First-principles data

isolated Ti adatom on Au(111) under 3% biaxial compressive strain / r²SCAN+rVV10 (remark: the adatom is metastable, as it's lower once it enters or rearranges the surface) / energy change on exchange with a surface atom -1.569 eV
single W adatom on Al(111) with Zn in a quarter of its top layer / r²SCAN+rVV10 (remark: a lower site may have been missed; the adatom is metastable, as it's lower once it enters or rearranges the surface; the adatom is partly embedded, or the surface buckles under it; functionals disagree on its spin; the added element's arrangement is assumed) / energy change on exchange with a surface atom -3.722 eV
lone Ta ad-atom on Ru(10-10) / DFT (PBEsol) / energy change on exchange with a surface atom -0.018 eV